Within HISS, an As dangling bond backed by one As atom, one Ga atom and one In atom near the Al2O3 interface with the As-terminated (001) face of In0.5Ga0.5As (1.4 Å into the In0.5Ga0.5As from interface 2, the lower As-terminated (001) face of In0.5Ga0.5As against Al2O3, total charge 0, reaction: As-H + H2O → As-OH + H2) (remark: one path at one site in one model; an end point may not be fully relaxed; may include a change elsewhere in the stack; the path dips below its start; not checked against measurements) is found to have an EIS − [E(neutral passivated site) + E(H2O, gas)] of -0.59 eV. a near-interface Si dangling bond with three Si back-bonds at SiO2/Si(001) (0.7 Å into the Si from interface 2, total charge 0, reaction: Si-H + H2O → Si-OH + H2) was studied in RPBE (remark: one path at one site in one model; not checked against measurements), where its EIS − [E(neutral passivated site) + E(H2O, gas)] equals 0.31 eV, its transition-state energy relative to the isolated neutral passivated site and gas-phase H2O equals 1.93 eV and its product-state energy referenced to the isolated neutral passivated defect and gaseous H2O equals 0.16 eV.